First-principles data

reaction MoCp(CO)2(NO)* → MoCp(CO)(NO)* + CO* on Mo(110) precovered with 1.1 (Cp) per nm², in-plane cell area 1.75 nm² / harmonic transition-state theory on optB88-vdW//rev-vdW-DF2 (remark: the same calculation in rev-vdW-DF2 missed its lab check on clean surfaces' barriers; the barrier may be too high, as the path starts above the reactants' lowest state; may be too fast, as any rise to the separated fragments isn't counted) / log10 of the reactive uptake coefficient at 300 °C, excluding site blocking by the layer: 0.0
gaseous BCl2(O2CH), name: dichloro(formato)borane / ωB97X-D3(BJ) / Hirshfeld charge on B: 0.23 e / per-atom Cl Hirshfeld charge: -0.06 e / Hirshfeld charge on the formato ligand: -0.12 e
germanium-I, N_{Ge}-Si_{Ge} associate, at the measured lattice, charge +1, C3v symmetry, local vibrational mode: the 3rd highest of 4, shared by the defect's N and Si, 2-fold degenerate / HSE06 hybrid DFT / harmonic mode frequency ω (64-site supercell, Brillouin zone sampled at one point): 332 cm^-1
initially bare Cu(111), after adsorbing 4.6 O per nm², reaction O(g) → O(surface), 0.66 nm² cell / rev-vdW-DF2//r2SCAN+rVV10 (remark: r2SCAN+rVV10 missed its lab check) / average reaction energy from zero to this coverage: -4.74 eV
conversion of adsorbed CH2C(O)CHCHCHCH and adsorbed oxygen into adsorbed CH2C(O)CHCCHCH and adsorbed OH on Rh(111) / optB88-vdW//rev-vdW-DF2 (remark: the same calculation in rev-vdW-DF2 missed its lab check) / E_a relative to separately adsorbed reactants: 1.58 eV
methylated amorphous SiO2 (a model of SiOCH), with 2.8 Si-CH3 and 1.4 OH per nm², reaction O-H* + Ru(PhEt)(Et-chd) → O-Ru(PhEt)(Et-chd·H)* (Ru(PhEt)(Et-chd) = (1-ethyl-1,4-cyclohexadiene)(ethylbenzene)ruthenium) at a full inhibitor layer of bis(dimethylamino)dimethylsilane (bound by SiMe2(NMe2)2 + H* → SiC4H12N* + C2H7N; 0.7 per nm²), 1.45 nm² cell, gas at 10 Pa / transition-state theory on ωB97M-V//r2SCAN+rVV10 (remark: not checked against measurements; one patch of a glass that a learned potential made; the slab may have a lower form; with estimated vibrations) / Arrhenius activation energy for reaction from the adsorbed state (250 °C): 1.83 eV / log10 of the first-order rate constant for reaction of the adsorbed species, in s⁻¹, at 250 °C: -5.0 / log10 of the reverse rate constant in s⁻¹ at 250 °C: 2.3 / log10 of the site-normalised forward rate (s⁻¹) at 250 °C, reverse step neglected: -13.0
bare Ru(0001), surface Ru atom (bonded to 9 Ru, and to N of the adsorbate; 0.1 Å above the adsorbate-free surface's top heavy atom; one of 3 alike) beside the adsorbed product of the step Ti(NMe2)3* → Ti(NMe2)2* + NMe2* (earlier: Ti(NMe2)4 dissociates at its bond to NMe2), coverage 0.99 per nm² / r2SCAN ΔSCF on r2SCAN+rVV10 geometries (remark: its lab check passed, but had no case like this; the product may have lower forms) / Ru 3d5/2 binding energy (referenced to the Fermi level, calibrated to one measured line): 279.84 eV / Ru 3d5/2 core-level shift with respect to the substrate line: -0.16 eV / Ru 3d5/2 core-level shift excluding final-state screening, relative to the same line of the substrate: -0.13 eV / final-state relaxation term in BE(Ru 3d5/2) − BE(substrate Ru 3d5/2): -0.03 eV
the (101)[010] symmetric tilt grain boundary in rutile SnO2 / DFT (PBEsol) (remark: not checked against measurements) / grain-boundary energy, γ_GB: 0.117 J m-2